Computed values

## tetragonal strontium titanate (space group I4/mcm), Cu_{Ti} center, charge -1, spin 1, about C1 symmetry, nucleus: Sr with 12 O at 2.67 to 2.87 Å, 3.34 Å from the atom with the most spin, mean of 6 alike
r2SCAN on HSE06 geometries results
remark: some of the distortion may be the host's own
⁸⁷Sr QCC (eQV_zz/h): -4.72 MHz
∫(ρ↑ − ρ↓) dV over the atom's Voronoi cell: -0.002 electrons